crystal & symmetry & system & method & remark & result \\
\hline
cubic NiAl$_2$ & No. 225 & - & mBEEF & - & DOS near E$_F$ (about ±0.4 eV) 0.428 states/eV per atom \\
Nb3In & Pm-3n & Mo substituting for Nb, 1 in 24 & HSE12s & - & DOS near E$_F$ (about ±0.4 eV) 0.998 states/eV per atom \\
tetragonal PtMn & No. 123 & substitutional vanadium on the Pt site, substituted fraction x = 1/16 & DFT-HSE06 & - & DOS near E$_F$ (about ±0.4 eV) 0.294 states/eV per atom; spin polarisation of the electronic states near the Fermi level 5.08 %; total spin magnetic moment of the cell 3.23 Bohr magnetons; maximum atom-resolved spin moment 4.255 Bohr magnetons \\
L12 NbRu$_3$ & No. 221 & - & optB88-vdW & - & DOS near E$_F$ (about ±0.4 eV) 1.105 states/eV per atom \\
Nb15In & Pm-3m & neutral O interstitial, 32-atom cell & optB88-vdW & - & DOS near E$_F$ (about ±0.4 eV) 1.017 states/eV per atom \\
tetragonal CaY$_2$Au$_3$ & No. 123 & Pt$_{Au}$ (14-fold site), substituted fraction x = 1/12 & DFT-r2SCAN & - & DOS near E$_F$ (about ±0.4 eV) 0.554 states/eV per atom \\
anti-ThCr2Si2-type La$_2$BiO$_2$ & - & - & DFT-HSE06 & - & DOS near E$_F$ (about ±0.4 eV) 0.136 states/eV per atom \\
triclinic Ag$_9$AuSn$_4$ & No. 2 & near pair & DFT-r2SCAN & - & DOS near E$_F$ (about ±0.4 eV) 0.296 states/eV per atom; E$_{int}$ of the pair (< 0 for attraction) 0.046 eV \\
trigonal Ti$_2$Ni$_3$Si$_4$ & No. 164 & Hf$_{Ti}$, substituted fraction x = 1/8 & DFT-PBEsol & - & DOS near E$_F$ (about ±0.4 eV) 0.431 states/eV per atom \\
WRu3CoSi5 & P4mm & - & DFT-r2SCAN & - & DOS near E$_F$ (about ±0.4 eV) 0.441 states/eV per atom \\
monoclinic Ge$_5$Si$_4$C & No. 8 & Si$_{i}$[0], 30 atoms/cell & HISS & - & DOS near E$_F$ (about ±0.4 eV) 0.059 states/eV per atom \\
tetragonal MgTiCu$_4$In$_2$ & No. 123 & substitutional vanadium on the Ti site, substituted fraction x = 1/4 & AM05 & - & DOS near E$_F$ (about ±0.4 eV) 0.389 states/eV per atom \\
A15 V3Pd & Pm-3n & Si substituting for Pd, 25% Si & vdW-DF3-opt1 & - & DOS near E$_F$ (about ±0.4 eV) 1.003 states/eV per atom \\
orthorhombic WIrRh$_2$ & No. 38 & - & DFT-PBEsol & - & DOS near E$_F$ (about ±0.4 eV) 0.660 states/eV per atom \\
Mo$_6$SnSe$_8$ Chevrel phase & - & Sb$_{Sn}$, substituted fraction x = 1/4 & DFT-PBEsol & - & DOS near E$_F$ (about ±0.4 eV) 0.469 states/eV per atom \\
Fe4Pd5 & I4/mmm & Co substituting for Fe, 1 in 12 & r2SCAN+rVV10 & - & DOS near E$_F$ (about ±0.4 eV) 0.657 states/eV per atom; spin polarisation of the electronic states near the Fermi level -57.32 %; total spin magnetic moment of the cell 41.24 Bohr magnetons; maximum atom-resolved spin moment 3.325 Bohr magnetons \\
monoclinic ordered MoAs$_{0.75}$P$_{0.25}$ & No. 6 & V$_{P}$[0], 32 atoms/cell & r2SCAN+SOC & - & DOS near E$_F$ (about ±0.4 eV) 0.604 states/eV per atom \\
tetragonal CuIn$_6$Bi & No. 123 & - & r2SCAN+SOC & - & DOS near E$_F$ (about ±0.4 eV) 0.417 states/eV per atom \\
orthorhombic ZrTaAlC & No. 44 & - & DFT-PBEsol & - & DOS near E$_F$ (about ±0.4 eV) 0.326 states/eV per atom; mixing energy relative to Ta$_2$AlC and Zr$_2$AlC in the P63/mmc structure -14.09 meV/atom \\
tetragonal Ru$_2$FeAl & No. 123 & Hg$_{Al}$, substituted fraction x = 1/8 & WC & - & DOS near E$_F$ (about ±0.4 eV) 0.778 states/eV per atom; spin polarisation of the electronic states near the Fermi level -1.09 %; total spin magnetic moment of the cell 22.89 Bohr magnetons; maximum atom-resolved spin moment 2.535 Bohr magnetons \\
trigonal TaMo$_3$S$_7$Te & No. 156 & - & optB88-vdW & - & DOS near E$_F$ (about ±0.4 eV) 0.240 states/eV per atom \\
monoclinic LiBa$_2$Fe$_2$N$_3$ & No. 15 & - & DFT-r2SCAN & - & DOS near E$_F$ (about ±0.4 eV) 0.152 states/eV per atom; maximum atom-resolved spin moment 2.487 Bohr magnetons \\
orthorhombic MnGaAl & No. 38 & Zn$_{Al}$ (site 1 of 2), substituted fraction x = 1/12 & DFT-PBEsol & - & DOS near E$_F$ (about ±0.4 eV) 0.596 states/eV per atom; spin polarisation of the electronic states near the Fermi level 1.13 %; total spin magnetic moment of the cell 14.56 Bohr magnetons; maximum atom-resolved spin moment 1.450 Bohr magnetons \\
hexagonal ZrFe$_6$Ge$_6$ & No. 191 & V$_{Fe}$[0], 39 atoms/cell & optPBE-vdW & not the ground state & DOS near E$_F$ (about ±0.4 eV) 0.901 states/eV per atom; spin polarisation of the electronic states near the Fermi level -33.63 %; total spin magnetic moment of the cell 22.98 Bohr magnetons; maximum atom-resolved spin moment 1.700 Bohr magnetons \\
Hf2Si & I4/mcm & Pt substituting for Hf, 1 in 16 & OFR2 & - & DOS near E$_F$ (about ±0.4 eV) 0.553 states/eV per atom \\
cubic Fe$_{11}$Si$_5$ & No. 221 & - & DFT-r2SCAN & - & DOS near E$_F$ (about ±0.4 eV) 0.720 states/eV per atom; spin polarisation of the electronic states near the Fermi level -10.92 %; maximum atom-resolved spin moment 2.828 Bohr magnetons \\
tetragonal W$_2$Cu$_5$Pt$_7$Ni$_2$ & No. 121 & - & DFT-r2SCAN & - & DOS near E$_F$ (about ±0.4 eV) 0.665 states/eV per atom \\
trigonal HfPt$_4$Se$_{10}$ & No. 164 & V$_{Se}$[0] (site 2 of 5), 45 atoms/cell & HSE06+D3(BJ) & - & DOS near E$_F$ (about ±0.4 eV) 0.149 states/eV per atom \\
BaLaAu4 & I-4m2 & - & DFT-r2SCAN & - & DOS near E$_F$ (about ±0.4 eV) 0.497 states/eV per atom \\
tetragonal TaNbCo$_5$Ni & No. 123 & - & r2SCAN-L & - & DOS near E$_F$ (about ±0.4 eV) 0.866 states/eV per atom \\
orthorhombic Hf$_2$ZrRhAu$_2$Al$_3$ & No. 38 & Sc$_{Zr}$, substituted fraction x = 1/4 & DFT-r2SCAN & - & DOS near E$_F$ (about ±0.4 eV) 0.498 states/eV per atom \\
hexagonal YNi$_3$Cu$_2$ & No. 191 & - & HSEsol & - & DOS near E$_F$ (about ±0.4 eV) 0.403 states/eV per atom \\